compound; symmetry; case; theory; result
Pd6CuSn2; P42/mnm; (301) slab; BEEF-vdW, on RPBE's structures; "OH adsorption energy (BEEF-vdW) 0.36 eV; OOH adsorption energy (BEEF-vdW) 3.52 eV; OH adsorption energy minus OOH adsorption energy using the BEEF-vdW functional -3.17 eV"
SmCu2Si2; I4/mmm; (103) surface; BEEF-vdW, on RPBE's structures; "OH adsorption energy (BEEF-vdW) -1.04 eV; BEEF-vdW chlorine adsorption energy E_ads -1.48 eV; BEEF-vdW adsorption energy difference E_ads(Cl) − E_ads(OH) -0.44 eV"
VGe2; P6222; (11-21) surface, slab: large; BEEF-vdW, on RPBE's structures; "OH adsorption energy (BEEF-vdW) -1.01 eV; OOH adsorption energy (BEEF-vdW) 2.13 eV; OH adsorption energy minus OOH adsorption energy using the BEEF-vdW functional -3.137 eV"
Ti8Nb2CrSb5; I422; (001) surface, slab: large; BEEF-vdW, on RPBE's structures; OH adsorption energy (BEEF-vdW) -1.87 eV